Calculated properties

| crystal | space group | system | functional | remark | ionisation energy [eV] |
|---|---|---|---|---|---|
| rhombohedral RaWF₆ (radium tungsten fluoride) | R3̄m | (112̄0) surface plane, 7.6 Å thick film | r2SCAN meta-GGA | - | 3.84 |
| tetragonal AuAsO₄ (1 0 0) surface | I4̄ | 9.0 Å thick film | HSEsol+SOC | - | 9.05 |
| tetragonal sodium aluminum hydride (1 0 1) surface | - | 4.5 Å thick film | DFT (PBEsol) | - | 6.45 |
| SrHOI | P63mc | (11-20) surface, 6.3 Å film | HISS | - | 6.84 |
| orthorhombic KCd₂F₅ (potassium cadmium fluoride) | Immm | (1 0 0) surface plane, 7.0 Å thick film | DFT (PBEsol) | - | 7.07 |
| rhombohedral AlPSe₃ | R3 | 2D sheet, 1-layer-thick film | HSE06+D3(BJ) | doubtful | 4.88 |
| monoclinic Hf₃Ti₂S₂Se₈ | C2/m | 2D sheet, 2 monolayers | rev-vdW-DF2 | - | 5.69 |
| orthorhombic yttrium tantalate (YTaO₄) | Pmn2₁ | (1 0 0) surface plane, 5.3 Å thick film | r²SCAN+rVV10 | - | 6.25 |
| cubic Mn₄GeS₈ (0 0 1) surface | F4̄3m | 4.6 Å thick film | HSE06 hybrid DFT | - | 6.19 |
| CaAg2GeF8 | Cmmm | (010) surface, 3.8 Å film | MS-B86bl | - | 6.29 |
| α-uranium(VI) oxide (101̄0) surface | P3̄m1 | 13.0 Å thick film | r²SCAN+D3(BJ) | - | 7.65 |
| orthorhombic KLiCu₂Br₄ (potassium lithium copper bromide) | I222 | (0 0 1) surface plane, 12.5 Å thick film | PBEsol+D3(BJ) | - | 5.42 |
| monoclinic Cu₂HgSiS₃Se (0 1 0) surface | Cm | 11.6 Å thick film | HSE12s+SOC | - | 6.54 |
| tetragonal strontium selenate (SrSeO₄) | I4₁/a | (0 0 1) surface plane, 12.1 Å thick film | r2SCAN meta-GGA | - | 7.52 |
| BaSrSi | F-43m | (110) surface, 8.2 Å film | MS-B86bl | - | 2.47 |
| monoclinic Ag₂HgGeSeTe₃ (0 1 0) surface | Cm | 8.9 Å thick film | vdW-DF2 | - | 5.56 |
| cubic AcSCl (1 1 0) surface | F4̄3m | 12.3 Å thick film | DFT (PBEsol) | - | 4.95 |
| RbK4F5 | - | (110) film, about 11 Å thick ({321} on the underlying cubic axes), with Cs for the outermost K | DFT (PBEsol) | - | 5.19 |
| monoclinic Rb₄Au₂O (rubidium gold oxide) | C2/m | (0 1 0) surface plane, 4.3 Å thick film | HSE06 hybrid DFT | - | 2.99 |
| monoclinic KAuCl₂ (potassium gold chloride) | C2/m | (1 0 0) surface plane, 4.1 Å thick film | GAM | - | 6.20 |
| triclinic Na₃LiWO₅ (sodium lithium tungsten oxide) | P1̄ | (0 0 1) surface plane, 14.1 Å thick film | r²SCAN+D3(BJ) | - | 4.99 |
| monoclinic InGa₅TeSe₅ | Cm | 2D sheet, 2 monolayers | HSE06+D3 | doubtful | 5.80 |
| beta-RbCrCl₃ (1 0 0) surface | - | 12.0 Å thick film | HISS | not the ground state | 5.88 |
| Tl2ZrBr6 | R-3 | sheet, 2 layers | r²SCAN+rVV10 | - | 6.98 |
| orthorhombic CaZn₂Sb₂ (calcium zinc antimonide) | Amm2 | (1 1 0) surface plane, 12.2 Å thick film | DFT (PBEsol) | doubtful: the cells may differ in a second way, such as a distortion that only some of them made, so their differences needn't come from the stated change | 4.23 |
| Ca₂SF₂ | - | slab cut parallel to the (112̄0) plane, roughly 10 angstroms thick, using the ordered phase's crystallographic axes, outermost calcium atoms replaced by lead | WC | - | 4.99 |
| Sn₃Se₃S | - | 2D sheet | DFT (PBEsol) | - | 4.97 |
| HfPt3Se8 | C2/m | sheet, 2 layers | HSE12s+SOC | doubtful: this k-mesh is coarse for a metal | 5.71 |
| WMo₂Se₃Te₃ | - | neutral point defect Te_Se (next to 3 Mo) in a sheet, calculated in a cell of 27 atoms | r2SCAN meta-GGA | doubtful | 5.03 |
| Ge2Si | P21 | (001) surface, 11.7 Å film, hydrogen-capped | TPSS | - | 4.95 |
| rhombohedral InScO₃ (indium scandium oxide) | R3m | (112̄0) surface plane, 5.1 Å thick film | DFT-LDA | - | 6.12 |
| BaOsF6 | R-3m | (11-20) surface, 11.3 Å film | r2SCAN meta-GGA | - | 5.51 |